Crystal, Symmetry, System, Functional, Remark, Result
strontium iodide (SrI₂), R-3m, -, r²SCAN+D3(BJ), -, hole eff. mass (directional harmonic avg.) 0.797 mₑ
Li₄MgZnCd₂As₄, I-42m, -, DFT-LDA, -, hole eff. mass (directional harmonic avg.) 0.124 mₑ; Voigt–Reuss–Hill shear modulus 37.57 GPa; polycrystalline Young's modulus (Hill) 93.29 GPa; largest normal-mode wavenumber at the simulation cell's Brillouin-zone center 382.0 cm⁻¹; mixing energy relative to Li₂MgCdAs₂ and Li₂ZnCdAs₂ in the P-4m2 structure 1.637 meV/atom; VRH Poisson's ratio 0.241
CsMgTlCl₆, P312, -, HLE16, doubtful, hole eff. mass (directional harmonic avg.) 7.832 mₑ
TeAsCl, P6₃mc, "sheet, 2 layers", r²SCAN+D3(BJ), -, hole eff. mass (directional harmonic avg.) 0.841 mₑ
NiCO₅, P1, -, LDA+U, "doubtful: the run may have ended in a false, metastable or unconverged electronic or spin state", hole eff. mass (directional harmonic avg.) 3.810 mₑ; largest on-site spin moment 1.536 μ_B
Na10AsPO8Te2, P-4m2, -, hybrid DFT (HSE06), doubtful, hole eff. mass (directional harmonic avg.) 1.711 mₑ
Ca₄BiTe₂Br, I4/mmm, -, GAM, doubtful, hole eff. mass (directional harmonic avg.) 0.426 mₑ
CdZn₂SSe₂, I-4m2, -, DFT (PBEsol), -, hole eff. mass (directional harmonic avg.) 0.233 mₑ; Voigt–Reuss–Hill shear modulus 23.88 GPa; polycrystalline Young's modulus (Hill) 63.71 GPa; C11 102.7 GPa; C12 33.54 GPa
francium astatide (FrAt), Pm-3m, -, LAK, -, hole eff. mass (directional harmonic avg.) 0.908 mₑ
In₆P₄SbAs, C222, -, mTASK, -, hole eff. mass (directional harmonic avg.) 0.161 mₑ
LaAuS₂, Pmma, -, MS1, doubtful: the gap is so narrow that the bands may be inverted, hole eff. mass (directional harmonic avg.) 0.494 mₑ
CdSbSe₂I, C2/m, -, rev-vdW-DF2, -, hole eff. mass (directional harmonic avg.) 0.796 mₑ
Li₃Ba₂NbN₄, C2/c, -, LAK, doubtful, hole eff. mass (directional harmonic avg.) 1.927 mₑ
KLi₂LuSb₂, C2/m, -, DFT (r2SCAN), -, hole eff. mass (directional harmonic avg.) 0.415 mₑ
spinel tin nitride, -, -, SOGGA, doubtful, hole eff. mass (directional harmonic avg.) 0.801 mₑ
K₂TaNbO₆, Imm2, -, DFT (PBEsol), doubtful, hole eff. mass (directional harmonic avg.) 1.465 mₑ